Calculated properties

1. HoMnSi (Pnma, orthorhombic): PBE a-axis lattice constant 6.920 Å, b lattice parameter 4.090 Å, c-axis length 7.695 Å